Computed values

Crystal & System & Method & Remark & Indium-115 quadrupolar coupling C_Q [MHz] \\
\hline
amorphous InGaZnO4 & In atom (bonded to 6 O; 3.44 Å from the defect) at interstitial H (charge +1; as a hydroxyl; nearest metals Zn at 2.5 Å, Ga at 2.5 Å, In at 2.6 Å, In at 3.4 Å and In at 3.4 Å) & LAK on r2SCAN geometries & such values missed their lab check, which had only other elements; a learned potential made the glass & 301 \\